Task: estimate the DFT-r2SCAN result for the Σ57 (871)[-111] symmetric tilt grain boundary in bcc Mo.
Answer: minimum Mo-Mo distance 2.47 Å

Q: What does DFT-r2SCAN give for the (116) symmetric tilt boundary with tilt axis [1-10] in C11b MoSi2?
A: The minimum Mo-Mo distance is 2.70 Å, the minimum Mo-Si distance is 2.50 Å and the minimum Si-Si distance is 2.46 Å.